Computed values

Li4In3GaSe8 (No. 160) was studied in PBE, where its lattice constant a equals 8.367 angstrom, its c-axis lattice parameter equals 20.84 angstrom, its theoretical density equals 4.234 g/cm3, its ⟨d_NN⟩ equals 2.491 angstrom, its minimum first-shell distance around Ga equals 2.328 angstrom and its maximum distance from Ga to its first-shell neighbors equals 2.573 angstrom.
Within HSE06, In5GaAs6 (Cm) (+1.2% biaxial strain in the (001) plane) (remark: doubtful: the step to a band edge, which was taken from another method's bands, may not hold here) is found to have a computed E_g of 0.18 eV.